Computed values

## ordered Hf0.4Zr0.6O2 (R-3m), external pressure of 2 GPa
GGA-PBE results
theoretical band gap E_g: 3.5 eV

## ordered Ge0.5Si0.5O2 (C222_1), +3.6% shear deformation between [010] and [100]
HSE06@PBE results
theoretical band gap E_g: 5.9 eV